Computed values

| crystal | method | remark | result |
|---|---|---|---|
| surface reaction SiH(CH3)2_ads → SiHCH3_ads + CH3_ads over Ru(0001) | r²SCAN+rVV10//rev-vdW-DF2 | the same calculation in rev-vdW-DF2 missed its lab check | activation barrier from the adsorbed reactant 0.40 eV |
| CH3C(C)O* dissociation into CH3CO* and C* on Ir(111) | RPBE//rev-vdW-DF2 | - | activation barrier from the adsorbed reactant 0.95 eV |
| reaction Ti(NH2)CpCl2* → TiCpCl2* + NH2* on N/Ti-terminated TiN(100) | optB88-vdW//rev-vdW-DF2 | the same calculation in rev-vdW-DF2 missed its lab check | activation barrier from the adsorbed reactant 0.78 eV |
| SiH3OH* → SiH2OH* + H* on the Si-terminated Mo5Si3(110) surface | r²SCAN+rVV10//rev-vdW-DF2 | the same calculation in rev-vdW-DF2 missed its lab check; only an estimate, as no saddle converged | activation barrier from the adsorbed reactant 0.36 eV; energy of the transition state relative to the gas-phase reactant -1.16 eV |